DFT results

Formula & Symmetry & Case & Theory & Remark & Result \\
\hline
elemental ruthenium & P63/mmc & substitutional W solute on the Ru site at a coherent (10-12) twin boundary & RPBE on r2SCAN geometries & not checked against measurements & segregation energy (on the tighter site in the fault plane, negative if bound) 0.010 eV; segregation energy (on the lowest site near the fault, negative if bound) -0.187 eV \\
carborundum & P63mc & one As atom replacing one C atom at the (5,3)-type triple Shockley SF on (0001), 4H polytype, Zhdanov symbol read towards the Si-terminated face, charge state q = +1 & HSE06 on r2SCAN geometries (VASP) & not checked against measurements; uncertain by about 0.01 eV from the potential step across the fault & segregation energy (on the site nearest the fault plane, negative if bound, from the bulk's cubic site, from the side of the polar fault on which the guest's energy is lower) 0.240 eV; segregation energy (on the lowest site near the fault, negative if bound, from the bulk's cubic site, from the side of the polar fault on which the guest's energy is lower) 0.108 eV \\
single Al-for-Si substitution 3.0 Å under the mixed Co–Si termination of CoSi(100) & - & - & rev-vdW-DF2 & this method missed its lab check on pure metals & segregation energy (from the like site 4.4 Å deep, negative if this site is favored) 0.02 eV \\